Q: What does transition-state theory on optB88-vdW//r2SCAN+rVV10 give for the reaction F* + BuSH → SBu* + HF (BuSH = butanethiol) on amorphous SiO<sub>2</sub> bearing 4.1 fluorine atoms per square nanometer (1.45 nm² cell, gas at 10 Pa) (remark: r2SCAN+rVV10 missed its lab check on sticking probabilities; one patch of a glass that a learned potential made; the slab has a lower form; with estimated vibrations)?
A: The log10 of the site-normalised net rate (s⁻¹) at 150 °C, parallel reactions not considered is -12.0, the log10 of the site-normalised net rate (s⁻¹) at 250 °C, parallel reactions not considered is -9.8, the log10 of the site-normalised net rate (s⁻¹) at 350 °C, parallel reactions not considered is -8.3 and the log10 of the site-normalised net rate (s⁻¹) at 450 °C, parallel reactions not considered is -7.2.